Task: estimate the LDA result for a two-dimensional (2D) nanosheet of Ga$_2$Te$_5$ (digallium pentatelluride) (space group #36) (thickness of 2 layers) (remark: doubtful).
Answer: CBM depth below vacuum 4.03 eV

Q: What does r2SCAN give for a (11-20) slab of AcScTeO$_6$ (space group #149) (5.4 Å thick)?
A: The CBM depth below vacuum is 4.01 eV.

Task: estimate the BEEF-vdW result for a (0 1 0) slab of Ba$_2$InPbP (space group #11) (9.5 Å thick).
Answer: CBM depth below vacuum 3.38 eV

Q: What does PBEsol give for a (11-20) slab of SrAuAs (space group #187) (8.9 Å thick)?
A: The CBM depth below vacuum is 3.50 eV.